Calculated properties

amorphous In–Ga–Zn–O (14.3 at.% In, 14.3 at.% Ga, 14.3 at.% Zn and 57.1 at.% O), chromium at the indium position, site average by HSE06 hybrid DFT (remark: this method missed its lab check; a learned potential made the glass) => +3 → +2 charge transition level below the conduction band bottom, atoms fixed in the relaxed structure of charge state +3 0.96 eV